First-principles data

reaction Al(CH3CH(CH2)CH3)3* + Ti(N(CH3)2)2Cl2* → Al(CH3CH(CH2)CH3)3Cl* + Ti(N(CH3)2)2Cl* on Al-terminated γ-TiAl(110) by rev-vdW-DF2 => length of the breaking Ti-Cl bond in the transition state 3.53 Å, transition-state Al–Cl distance for the bond being formed 2.49 Å, modulus of the imaginary harmonic frequency of the transition structure on a rigid slab 33 cm⁻¹, Q_ads^TS (Bader, net) -2.01 e, zero-point energy correction to the forward activation energy -0.06 eV
dissociation of adsorbed TiCl₄ into adsorbed TiCl₃ and Cl on the N/Ti-terminated TiN(100) surface by rev-vdW-DF2 => length of the breaking Ti-Cl bond in the transition state 3.87 Å, modulus of the imaginary harmonic frequency of the transition structure on a rigid slab 52 cm⁻¹, Q_ads^TS (Bader, net) -0.98 e, zero-point energy correction to the forward activation energy -0.02 eV